Computed values

NH2NH* → NH2* + NH* on N/Ti-terminated TiN(100) | harmonic transition-state theory on rev-vdW-DF2 (remark: this method missed its lab check on barriers) | log10 of the forward rate coefficient in s⁻¹ at 200 °C 4.9 | log10 of the forward rate coefficient in s⁻¹ at 300 °C 6.4 | log10 of the forward rate coefficient in s⁻¹ at 400 °C 7.5 | common logarithm of the rate constant of the back reaction in s⁻¹ per site, at 300 °C and unit coverages -1.2
(101) surface of α-cristobalite SiO2 with 4.9 single Si-OH groups per nm², MoO2Cl2 adsorbed on a full inhibitor layer of (dimethylamino)trimethylsilane (bound by SiMe3(NMe2) + H* → SiC3H9* + C2H7N; 2.5 per nm²), supercell area of 1.63 nm² | ωB97M-V//r²SCAN+rVV10 (remark: not checked against measurements) | molecular adsorption energy (negative if bound) -0.42 eV
Σ5 (210)[001] symmetric tilt grain boundary in fluorite CoSi2 | DFT-r2SCAN (remark: a lower structure may exist) | shortest Co–Co interatomic distance 2.56 Å | d_min(Co-Si) 2.20 Å | shortest Si–Si interatomic distance 2.38 Å
asymmetric Σ3 (55-7)/(-1-13) tilt boundary about [1-10] in face-centred cubic rhodium | DFT-r2SCAN (remark: not checked against measurements) | separation energy 3.95 J m⁻²
2-atom Mo cluster on chlorinated monoclinic HfO2(-111), with 2.3 terminal Cl and 6.9 bridging Cl per nm², most stable structure found, including reactions with the surface | r²SCAN+rVV10 (remark: may include a change of the surface itself; it reacts with the surface, and a lower structure may well be missing) | min. d(Mo–Mo), intracluster 2.20 Å | nearest-neighbour distance to surface O 2.21 Å | Bader charge transfer from the cluster to the support (positive when the cluster loses electrons) 1.76 e | net spin magnetisation of the cluster by Hirshfeld partitioning 0.0 μ_B | cluster–support adhesion energy, E_adh (gas-phase cluster fixed in the adsorbed geometry as reference, positive for binding) 3.41 eV
free-standing (011) slab of polar orthorhombic (Pca21) Hf0.5Zr0.5O2 with 8 cation layers, polar axis: c, cation order: alternating Hf/Zr planes, cell: 1×2 (75 Å²), adsorbates per cell: 1 OH⁻ (positive face) and 1 H⁺ (negative face) | PBEsol on r²SCAN+rVV10 geometries (remark: not checked against measurements) | total energy of the corresponding bulk phase relative to the bulk m-phase (P21/c) 55.2 meV per cation
H interstitial in amorphous In-Ga-Zn-O (In:Ga:Zn = 3:2:1), 174-atom supercell, sample 7, EF at the CBM, referenced to ½H2 | HISS (remark: a learned potential made the glass; the activation energy is too high, to judge by measurements) | E_f + Em (lowest formation energy, long-range migration barrier), q = +1 0.54 eV
monoclinic HfO2 of space group P21/c doped with Al (3.12% of cation sites) and Sc (3.12% of cation sites), compensated by vacancies on 1.56% of O sites, 0 GPa, Hf30AlScO63 quasirandom supercell, single configuration | r²SCAN+rVV10 | ECN(O) 3.4 | average bond length of O 2.116 Å
gas-phase dissociative electron attachment e⁻ + SiMe(OH)2 → SiMe(OH)⁻ + OH | CCSD(T)//ωB97X-D3(BJ) (remark: not checked against measurements) | thermodynamic threshold energy at 0 K 3.86 eV
Ge(100)-p(2×2) (clean, buckled dimers), F atom (in F2N; bonded to N; one of 2 alike) of reacted NF3 (split into F2N (on Ge) and F (on Ge)), surface concentration Γ = 0.78 nm⁻² | PBEsol ΔSCF on r²SCAN+rVV10 geometries (remark: not checked against measurements; other products may be lower; less sure, as electrons probably drifted into a level that the hole pulls down) | F 1s binding energy shift relative to F bonded to N in gas-phase NF3 -4.46 eV
zinc-blende GaSb, In_Ga, charge state q = 0 | DFT-PBEsol (remark: the host's gap nearly or wholly closes in this functional) | radial force constant kr between In and each of its 4 nearest Sb neighbours 5.5 eV/Å²
MoO(CH3)(ads) → MoO(ads) + CH3(ads) on Mo(110) | rev-vdW-DF2 (remark: this method missed its lab check) | Ea from the adsorbed reactant 0.37 eV